DFT (PBEsol) gives a neutral S vacancy (VS) (site 2 of 2) in rhombohedral Mg2SSe (R3m, No. 160) (32-atom cell, from the pure elements) (remark: doubtful: it includes the strain energy of another functional's geometry) a defect formation energy of 4.32 eV.
DFT (PBE) gives a neutral As vacancy (VAs) in trigonal Ga2Al2N3As (P3m1, No. 156) (32-atom cell, from the pure elements) a defect formation energy of -1.49 eV.
DFT (r2SCAN) predicts that neutral Cu in an interstitial position (Cu_i) in trigonal SrCeO3 (strontium cerate) (P3m1, No. 156) (under -1.5% of biaxial strain in the (0001) plane (on the ordered crystal's own axes), 45-atom cell, from the pure elements) (remark: doubtful: it includes the strain energy of another functional's geometry) has a defect formation energy of 2.20 eV.
SevenNet-0 (machine-learned potential) gives a neutral P-on-Li antisite in NaLiAsPN4 (I-4) (32-atom cell, from the pure elements) a defect formation energy of 3.70 eV.